monoclinic Ag$_4$HgGe$_2$S$_7$ (space group Cc, #9), hole-type charge carriers by r2SCAN+SOC (remark: The undoped crystal's own electrons and holes change the coefficient by 10 μV/K or more up to 10¹⁹ per cm³ at 900 K, and the second set's often at heavier doping and lower temperature too. Those values, of which some even have their sign reversed, hang on the gap, and on giving electrons and holes the same relaxation time. r2SCAN usually makes a gap too narrow. HSE06 gives these bands a gap of 1.62 eV) → highest power factor normalised by the relaxation time at 300 K 6.2 ×10¹⁰ W/(m K² s), highest power factor normalised by the relaxation time at 600 K 8.1 ×10¹⁰ W/(m K² s), highest power factor normalised by the relaxation time at 900 K 8.3 ×10¹⁰ W/(m K² s)
EuIr2P2 (space group P3221), at 300 K by r2SCAN → lattice thermal conductivity κ$_L$ in the a direction 4.3 W/m·K, phonon thermal conductivity along b 4.3 W/m·K, lattice thermal conductivity along [001] 7.9 W/m·K
Sr3LaRhO6 (space group R-3c), at 600 K by r2SCAN → third-order force as a percentage of the second-order force for classical thermal displacements 21, Γ$_{4ph}$ as a percentage of Γ$_{total}$ for heat-carrying phonons 10, percentage contribution of tunneling to thermal conductivity 27
monoclinic Mn$_2$TiTe$_6$ (space group C2/m, #12) by r2SCAN+rVV10 → volume per atom 27.5 Å³ per atom
trigonal MgZnSnF$_6$ (space group P312, #149) by r2SCAN → highest polar longitudinal optical phonon frequency 515 cm-1
hexagonal LiTcO$_4$·3H$_2$O (space group P6$_3$mc, #186) by r2SCAN+rVV10 → rms vibrational amplitude of lithium along a single axis at T = 0 K 0.092 Å, rms vibrational amplitude of technetium along a single axis at T = 0 K 0.041 Å, rms vibrational amplitude of oxygen along a single axis at T = 0 K 0.073 Å, rms vibrational amplitude of hydrogen along a single axis at T = 0 K 0.149 Å
hexagonal IrAl$_3$ (space group P6$_3$/mmc, #194) by r2SCAN → enthalpy of formation -0.74 eV/atom
hexagonal Na$_6$MnTe$_4$ (space group P6$_3$mc, #186) by r2SCAN+rVV10 → average on-site IFC (Na) 27 N/m, average on-site IFC (Mn) 94 N/m, average on-site IFC (Te) 66 N/m